We ran PBE0-D3(BJ)//ωB97X-D3(BJ) on the gas-phase dissociative ionization e⁻ + TiH2Cl2 → TiHCl2 + H⁺ + 2 e⁻ (remark: not checked against measurements) and found that its reaction threshold energy from thermochemistry at 0 K is 15.73 eV. We ran CCSD(T)//PBE0-D3(BJ) on the gas-phase reaction PbF4 → PbF3 + F and found that its bond dissociation enthalpy (BDE) at 298 K is 307.0 kJ mol⁻¹. We ran transition-state theory on r2SCAN+rVV10 on the reaction HfCp2Cl2 → C10H9Cl2Hf* + H* (by C-H scission; HfCp2Cl2 = dichlorobis(cyclopentadienyl)hafnium) at a full inhibitor layer of bis(dimethylamino)dimethylsilane (bound by SiMe2(NMe2)2 → SiC4H12N* + C2H6N*; 1.3 per nm²) on clean W(110) surface (1.48 nm² cell, gas at 10 Pa) (remark: not checked against measurements; assumes that the H is carried off; the inhibitors move aside, over an unknown barrier; with estimated vibrations) and found that its log10 of the site-normalized net reaction rate in s⁻¹ at 150 °C, with competing channels neglected is -12.1, its log10 of the site-normalized net reaction rate in s⁻¹ at 250 °C, with competing channels neglected is -10.2 and its log10 of the site-normalized net reaction rate in s⁻¹ at 350 °C, with competing channels neglected is -8.8. We ran r2SCAN on Mg on Al's site in Al7BN8 (space group Cm) (an ordered alloy, on the 4b site with 4 N neighbours at a mean 1.90 Å) (remark: a lower state may be missing) and found that its no. of unpaired electrons for defect charge -1 is 0.0. When interstitial hydrogen at the Σ3 (112)[1$\bar{1}$0] symmetric tilt grain boundary in RuAl with the CsCl structure (4.59 solute atoms per nm²) is calculated with r2SCAN + Landauer transport (remark: this method missed its lab check on pure metals' clean boundaries), the additional specific resistance due to the solute is -0.031 fΩ m², the ASR (area-specific resistance) is 0.624 fΩ m², the mean reflection coefficient for electrons is 46.0 % and the ballistic Landauer conductance per unit area is 0.7379 ×10¹⁵ S/m². When N on Si's site next to interstitial O in diamond cubic Si (space group Fd-3m) (charge -1, C1 symmetry, local vibrational mode: the 4th highest of 4) is calculated with r2SCAN, the isotopic shift in harmonic frequency when the defect's ¹⁶O is replaced by ¹⁸O is -3.5 cm-1 and the change in harmonic vibrational frequency on ¹⁵N labelling of the ¹⁴N atom of the defect is -0.9 cm-1. When a single O atom on pristine freestanding graphene is calculated with RPBE-D3(0) on r2SCAN+rVV10 geometries (remark: r2SCAN+rVV10 missed the one such barrier measured; bonds of the sheet break open; the atom probably desorbs more easily than it passes; partly strain, at r2SCAN+rVV10's lattice constant), the barrier to cross the sheet from the site where it first adsorbs is 5.23 eV. We ran r2SCAN+rVV10//rev-vdW-DF2 on the dissociation of SiIN(C(CH$_{3}$)(NCH$_{3}$))(CH$_{3}$)* into SiN(C(CH$_{3}$)(NCH$_{3}$))(CH$_{3}$)* and I* on Ru/Si-terminated RuSi(110) (CsCl structure) (remark: the same calculation in rev-vdW-DF2 missed its lab check; the surface itself rearranges) and found that its E$_{a}$ from the adsorbed reactant is 0.41 eV. When a Ge$_{\mathrm{Zn}}$ center in rhombohedral GaInO$_{4}$Zn (space group R3m, No. 160) (ordered model, charge +2, no free-carrier scattering, 1e20 defects/cm³, averaged over directions) is calculated with r2SCAN + T-matrix and Boltzmann transport (remark: this method missed its lab check on dopants that give free carriers; the defect's scattering is probably a little low; the real, disordered material conducts heat much less well), the lattice thermal conductivity (T = 300 K, boundary mean free path Λ$_{b}$ = 20 nm) is 5.05 W/mK, the lattice thermal conductivity (T = 300 K, boundary mean free path Λ$_{b}$ = 100 nm) is 8.60 W/mK and the lattice thermal conductivity (T = 300 K, boundary mean free path Λ$_{b}$ = 1000 nm) is 14.4 W/mK. We ran harmonic transition-state theory on rev-vdW-DF2 on H transfer from N$_{2}$H$_{4}$* to hfac* to form Hhfac* and NH$_{2}$NH* on the Ir(111) surface (Hhfac: hexafluoroacetylacetone (enol), hfac: hexafluoroacetylacetonate) (remark: this method missed its lab check on barriers; a lower minimum lies just before the saddle) and found that its log10 of the site-normalized forward rate constant in s⁻¹ at unit coverages, 200 °C is 13.0, its log10 of the site-normalized forward rate constant in s⁻¹ at unit coverages, 300 °C is 13.1 and its log10 of the site-normalized forward rate constant in s⁻¹ at unit coverages, 400 °C is 13.1. We ran r2SCAN+rVV10 on the reaction SiH2Cl2 → SiH2Cl* + Cl* (dissociative adsorption) on bare Cu(111) (0.88 nm² cell) (remark: not checked against measurements) and found that its binding energy before reaction (negative if bound) is -0.79 eV, its E$_{rxn}$ (product vs. separated reactants) is -1.24 eV and its reaction energy at the most stable site found, from separated reactants to product is -1.33 eV. When the gas-phase reaction Al(N(CH3)2)2(iPr-amd) → Al(CH3CH(CH2)NC(CH3)NCH(CH3)CH3)(N(CH3)2) + HN(CH3)2 (iPr-amd: N,N'-diisopropylacetamidinate) is calculated with transition-state theory on PBE0-D3(BJ) with Lindemann falloff (remark: the same calculation in ωB97M-V missed its lab check on main-group rates; the saddle lies below the separated products), the log10(k/s⁻¹) at 300 °C and 100 Pa N$_{2}$ is -6.2.